Calculated properties

With PET-OMat-S (machine-learned potential), we obtain for ordered Si0.5Ge0.5O2 [C2221, No. 20] an enthalpy of mixing ΔH_mix from the P41212 end members SiO2 and GeO2 of 14.84 meV/atom. Calculations on SiGe3O8 [C2] with DFT-PBE (remark: doubtful: it includes the strain energy of another functional's geometry) yield an enthalpy of mixing ΔH_mix from the P41212 end members SiO2 and GeO2 of 8.309 meV/atom.